Task: estimate the PBE0 result for CuGaW2O8 in C2/c (+2% biaxial strain in the (100) plane).
Answer: calculated band gap 2.48 eV

Task: estimate the MACE-MPA-0 (machine-learned potential) result for ZrSiS in P4/nmm (-1% biaxial strain in the (001) plane).
Answer: ΔE vs. the undeformed cell 3.880 meV atom⁻¹ and mean biaxial stress (tension positive) -3.715 GPa

Task: estimate the PET-OMat-S (machine-learned potential) result for Al3NP2 in P3m1.
Answer: K_0 95 GPa

Task: estimate the LDA result for fluorite-type PtGa2 in Fm-3m.
Answer: density of states within about 0.2 eV of the Fermi energy 0.445 states/eV per atom and average electron speed at the Fermi level 9.347 10⁵ m/s

Task: estimate the PBEsol result for CaSrTi2O6 in Amm2.
Answer: conduction-band effective mass 0.63 m0

Q: What does PBE give for TiZrO4 in R-3m?
A: The directional harmonic mean hole mass ⟨1/m_h*⟩⁻¹ is 0.647 m0.

Task: estimate the r2SCAN result for HfNbN2 in P4/mmm.
Answer: formation energy per atom -1.51 eV atom⁻¹

Task: estimate the PBEsol result for NbCoCu in Imma (+2.4% uniaxial strain along [001]).
Answer: maximum distance from Cu to its first-shell neighbors 2.403 Å and mean transverse strain ε_trans -0.821 %